| crystal | space group | theory | result |
|---|---|---|---|
| Mg2Co3Ga | R-3m | r²SCAN | spontaneous magnetization 0.59 T; P(E_F) -27 % |
| La2Ir2Ga | Immm | r²SCAN | g(E_F) 0.65 per eV per atom |
| CaInNpCl6 (calcium indium neptunium chloride) | P-31c | r2SCAN+rVV10 shifted to the HSE06 gap | E_onset (direct absorption, α = 1/μm) 4.84 eV; calculated onset energy in excess of the band gap E_g 1.01 eV; E_onset (direct absorption, α = 10/μm) 4.97 eV; direct absorption coefficient at 589 nm 0.00 per μm; ideal solar cell efficiency η (thickness L = 0.5 μm, direct absorption) 0.1 % |
| TaNiAs (tantalum nickel arsenide) | Pnma | r²SCAN | Drude plasma frequency 2.24 eV; rms band velocity at the Fermi level 4.97 ×10⁵ m/s; figure of merit ρ_0λ 49.5 ×10⁻¹⁶ Ω m²; lowest free-carrier plasma energy 2.14 eV; largest principal plasma frequency 2.38 eV; ρλ product along the best axis 45.5 ×10⁻¹⁶ Ω m² |